| crystal | space group | case | functional | remark | result |
|---|---|---|---|---|---|
| Ca3Pd2 | R-3 | r2SCAN structure | LAK | - | ρλ along the a axis at constant λ 34.7 ×10⁻¹⁶ Ω m²; resistivity–mean free path product for transport along c, constant-λ approximation 25.8 ×10⁻¹⁶ Ω m²; ρ·λ (constant-MFP model, with ρ taken as 3/Tr σ) 31.1 ×10⁻¹⁶ Ω m² |
| SrNi₂As₂ | I4/mmm | structure optimized with r2SCAN | r²SCAN with spin–orbit coupling | - | ρλ along the a axis at constant λ 9.73 ×10⁻¹⁶ Ω m²; resistivity–mean free path product for transport along c, constant-λ approximation 22.9 ×10⁻¹⁶ Ω m²; ρ·λ (constant-MFP model, with ρ taken as 3/Tr σ) 12.0 ×10⁻¹⁶ Ω m² |
| Zr₂PdH₂ | I4/mmm | structure optimized with r2SCAN | r²SCAN with spin–orbit coupling | - | ρλ along the a axis at constant λ 9.32 ×10⁻¹⁶ Ω m²; resistivity–mean free path product for transport along c, constant-λ approximation 9.47 ×10⁻¹⁶ Ω m²; ρ·λ (constant-MFP model, with ρ taken as 3/Tr σ) 9.37 ×10⁻¹⁶ Ω m² |
| ordered PtCd₀.₅Zn₀.₅ | P4/mmm | - | r2SCAN | not checked against measurements | ρλ along the a axis at constant λ 12.9 ×10⁻¹⁶ Ω m²; resistivity–mean free path product for transport along c, constant-λ approximation 9.69 ×10⁻¹⁶ Ω m²; direction-averaged ρ₀λ product (constant mean free path approximation) 11.6 ×10⁻¹⁶ Ω m² |
| Cr3Si-type Mo₃Pt | - | structure optimized with r2SCAN | r2SCAN | the lattice has imaginary phonons at 295 K in one or more functionals | ρ₀λ figure of merit in the constant-mean-free-path approximation 9.41 ×10⁻¹⁶ Ω m² |
| Ni3Ti-type TiPt₃ | - | structure optimized with r2SCAN | r²SCAN with spin–orbit coupling | - | ρλ along the a axis at constant λ 117 ×10⁻¹⁶ Ω m²; resistivity–mean free path product for transport along c, constant-λ approximation 53.1 ×10⁻¹⁶ Ω m²; ρ·λ (constant-MFP model, with ρ taken as 3/Tr σ) 83.5 ×10⁻¹⁶ Ω m² |
| Zr5RuSb3 | P63/mcm | r2SCAN structure | r²SCAN with spin–orbit coupling | - | ρλ along the a axis at constant λ 27.7 ×10⁻¹⁶ Ω m²; resistivity–mean free path product for transport along c, constant-λ approximation 14.1 ×10⁻¹⁶ Ω m²; ρ·λ (constant-MFP model, with ρ taken as 3/Tr σ) 21.0 ×10⁻¹⁶ Ω m² |
| MgAuGa | P6̄2m | structure optimized with r2SCAN | HSE06 | - | ρλ along the a axis at constant λ 15.4 ×10⁻¹⁶ Ω m²; resistivity–mean free path product for transport along c, constant-λ approximation 11.9 ×10⁻¹⁶ Ω m²; ρ·λ (constant-MFP model, with ρ taken as 3/Tr σ) 14.0 ×10⁻¹⁶ Ω m² |
| Ru₂Al₃ | I4/mmm | structure optimized with r2SCAN | PBEsol | - | ρλ along the a axis at constant λ 13.7 ×10⁻¹⁶ Ω m²; resistivity–mean free path product for transport along c, constant-λ approximation 31.0 ×10⁻¹⁶ Ω m²; ρ·λ (constant-MFP model, with ρ taken as 3/Tr σ) 16.8 ×10⁻¹⁶ Ω m² |
| Sr2Nb5O9 | P4/mmm | r2SCAN structure | LAK | - | ρλ along the a axis at constant λ 21.8 ×10⁻¹⁶ Ω m²; resistivity–mean free path product for transport along c, constant-λ approximation 174 ×10⁻¹⁶ Ω m²; ρ·λ (constant-MFP model, with ρ taken as 3/Tr σ) 30.8 ×10⁻¹⁶ Ω m² |
| Td-TaIrTe₄ | - | crystal structure from r²SCAN, cell edges a, b, c in order of increasing length | PBEsol | without dispersion, so weakly bound layers or chains may lie too far apart; its Fermi surface is small, so slight doping could change this greatly | ρλ along the a axis at constant λ 71.1 ×10⁻¹⁶ Ω m²; ρ₀λ product along b (constant mean free path approximation) 549 ×10⁻¹⁶ Ω m²; resistivity–mean free path product for transport along c, constant-λ approximation 290 ×10⁻¹⁶ Ω m²; ρ·λ (constant-MFP model, with ρ taken as 3/Tr σ) 155 ×10⁻¹⁶ Ω m² |
| Zr3Cu2Zn | Fd-3m | r2SCAN structure | PBEsol | - | ρ₀λ figure of merit in the constant-mean-free-path approximation 18.2 ×10⁻¹⁶ Ω m² |
| Y2RhSi3 | P63/mmc | r2SCAN structure | r²SCAN with spin–orbit coupling | - | ρλ along the a axis at constant λ 34.0 ×10⁻¹⁶ Ω m²; resistivity–mean free path product for transport along c, constant-λ approximation 26.1 ×10⁻¹⁶ Ω m²; ρ·λ (constant-MFP model, with ρ taken as 3/Tr σ) 30.8 ×10⁻¹⁶ Ω m² |
| C15 HfMo₂ | - | - | PBEsol | not checked against measurements | ρ₀λ figure of merit in the constant-mean-free-path approximation 11.5 ×10⁻¹⁶ Ω m² |
| SrZn5 | P6/mmm | r2SCAN structure | PBEsol | - | ρλ along the a axis at constant λ 13.1 ×10⁻¹⁶ Ω m²; resistivity–mean free path product for transport along c, constant-λ approximation 10.5 ×10⁻¹⁶ Ω m²; ρ·λ (constant-MFP model, with ρ taken as 3/Tr σ) 12.1 ×10⁻¹⁶ Ω m² |
| 4H hexagonal Ag | - | - | r²SCAN with spin–orbit coupling | not checked against measurements | ρλ along the a axis at constant λ 8.50 ×10⁻¹⁶ Ω m²; resistivity–mean free path product for transport along c, constant-λ approximation 8.85 ×10⁻¹⁶ Ω m²; direction-averaged ρ₀λ product (constant mean free path approximation) 8.62 ×10⁻¹⁶ Ω m² |